First-principles data

Crystal & Space group & System & Theory & Remark & Result \\
\hline
monoclinic HfO2 & - & defect pair of In incorporated on the Hf sublattice and F incorporated on the O sublattice (In_Hf–F_O), on O bonded to 3 Hf at 2.08 Å on average, magnetization 1 μB per cell at charge -1 and 0 μB per cell at charge -2 & HSE06 & one charge is never the lowest (negative U); it has rearranged away from the named sites; one vibration describes it poorly; the host also self-traps holes; such barriers missed their lab check, and real ones can be far lower & classical capture barrier from the configuration-coordinate curves (hole capture at charge -2) 2.25 eV \\
β-Si3N4 & P63/m & Tc on Si's site, net spin 2 μB at charge +1 and 1 μB at charge 0 & DD-r²SCAN & such barriers missed their lab check, and real ones can be far lower & classical capture barrier from the configuration-coordinate curves (hole capture at charge 0) 1.12 eV; Marcus capture barrier (hole capture at charge 0) 1.03 eV \\